Crystal, System, Theory, Remark, Result
melt-quenched amorphous InGaZnO4 (quench rate 3 K/ps), "O atom (neighbours Ga at 1.90 Å (which has 4 O), Zn at 1.95 Å (4 O), In at 2.18 Å (5 O), In at 2.36 Å (6 O); 2.63 Å from the defect) at an O vacancy (charge 0; the missing O was bonded to 1 In, 1 Ga and 2 Zn; nearest metals Ga at 1.5 Å, Zn at 1.5 Å, In at 2.2 Å, Zn at 2.5 Å and Zn at 3.6 Å)", LAK on r²SCAN geometries, "such values missed their lab check; a learned potential made the glass; the sign means little, as η is near 1", ¹⁷O QCC (C_Q) 2.77 MHz; η (EFG) 0.81
α-cristobalite SiO2(101) with 4.9 single silanols per nm², "etch step (*O)3TiF + HF(g) → (*O)2TiF2···*OH (HF adding across the Ti-O back bond; Ti in place of the reacting Si atom), 1.63 nm² cell", HSE06-D3(BJ)//r²SCAN+rVV10, not checked against measurements, initial-state adsorption energy E_ad (negative for binding) -0.35 eV; ΔE_rxn from isolated reactants to product -0.43 eV; reaction energy ΔE at the best site identified (product minus isolated reactants) -0.82 eV